DFT results

crystal, theory, Hf-Cl distance (reacting bond in the first reactant) [Å], Hf-Cl Mayer bond order (reacting bond in the first reactant), Hirshfeld charge on the Hf in the first reactant [e], H-N distance (reacting bond in the second reactant) [Å], H-N Mayer bond order (reacting bond in the second reactant)
the gas-phase protolysis Hf(NH2)3Cl + NH3 → Hf(NH2)4 + HCl, ωB97X-D3(BJ), 2.38, 1.02, 0.75, 1.01, 1.00